Simulation summary

An O atom (bonded to 4 In; 3.18 Å from the defect) at an O vacancy holding one H (charge -1; as H on metal; the missing O was bonded to 1 In and 2 Zn; nearest metals Zn at 1.9 Å, In at 2.2 Å, Zn at 2.4 Å, Ga at 3.0 Å and Zn at 3.5 Å) in amorphous InGaZnO4 (a-InGaZnO4) was studied in LAK on r²SCAN geometries (remark: such values missed their lab check; a learned potential made the glass; metals trap two of the electrons, and in HSE06 such forms are almost never as stable as charge +1), where its quadrupole coupling C_Q of ¹⁷O equals 3.79 MHz.